* fluorite-type PtGa2 [Fm-3m]: RPBE formation energy per atom -0.57 eV atom⁻¹
* TaVGe2Si2 [Cm]: PET-OMAD-S (machine-learned potential) formation energy per atom -0.35 eV atom⁻¹
* SnCdZn2O4 [P3m1]: PET-OMat-S (machine-learned potential) average volume per atom 15.1 Å3/atom
* ordered ZrSn0.5Si0.5O4 [I-4m2]: PBE electron effective mass m* 0.72 m0
* α-NiS, +1.2% biaxial strain parallel to (0001): r²SCAN lowest zone-centre optic mode frequency (negative when imaginary) 84.42 1/cm
* Ti2SiTe6 [C2/m], +2% biaxial strain in the (001) plane: PBE+D3(BJ) cell parameter a 20.54 Å, cell parameter along the b axis 3.701 Å, lattice parameter c 6.200 Å, volumetric mass density 6.270 g/cm³, ⟨d_NN⟩ 2.739 Å, shortest Ti–neighbor distance in the first coordination shell 2.743 Å
* Cu5Cl4Br [I4/mmm]: GFN1-xTB (tight binding) lowest zone-centre optic mode frequency (negative when imaginary) 39.82 1/cm
* YTeCl [P63mc]: r2SCAN+rVV10 computed minimum direct band gap 2.458 eV
* MgPbO2 [P4mm]: revTPSS hole eff. mass (directional harmonic avg.) 1.300 m0
* RbCdF3 [Pm-3m], -2.25% biaxial strain in the (110) plane, other dimensions held: PBE energy relative to the unstrained structure 8.827 meV/atom, mean biaxial stress (tension positive) -3.168 GPa
* rocksalt BaS, +1.5% biaxial strain parallel to (001): PBEsol lowest zone-centre optic mode frequency (negative when imaginary) 128.3 1/cm, mean high-frequency relative permittivity 4.992; vs experiment: unstrained BaS (rock-salt, Fm-3m): electronic permittivity = 4.64
* PtCd4 [P4/nbm]: MACE-MPA-0 (machine-learned potential) (remark: without LO-TO splitting) top zone-centre optical mode 136 1/cm
* ordered Sn0.5Ge0.5Se0.25Te0.75, freestanding sheet: rev-vdW-DF2 hole eff. mass (directional harmonic avg.) 0.108 m0
* HfZr2GeO8 [P-4m2]: r²SCAN hole eff. mass (directional harmonic avg.) 1.376 m0
* PbGeO3 [R32]: MACE-MPA-0+D3(BJ) (machine-learned potential) (remark: without LO-TO splitting) top zone-centre optical mode 649 1/cm
* GaBN2 [Pmm2]: LDA (remark: doubtful: it includes the strain energy of another functional's geometry) formation energy per atom -0.67 eV atom⁻¹